1. bare Ir(111), surface Ir atom (bonded to 9 Ir, and to Si of the adsorbate; 0.1 Å above the adsorbate-free surface's top heavy atom; one of 3 alike) beside reacted SiCl2 (split into ClSi (on Ir) and Cl (on Ir)), coverage 0.98 per nm²: r²SCAN ΔSCF on r²SCAN+rVV10 geometries (remark: its lab check passed, but had no case like this; other products may be lower) Ir 4f7/2 XPS peak position on a Fermi-referenced binding-energy scale calibrated with one measured line 60.40 eV, ΔBE(Ir 4f7/2) vs. the substrate peak -0.41 eV, initial-state part of BE(Ir 4f7/2) − BE(substrate Ir 4f7/2) -0.52 eV, final-state contribution to the Ir 4f7/2 core-level shift relative to the substrate peak 0.11 eV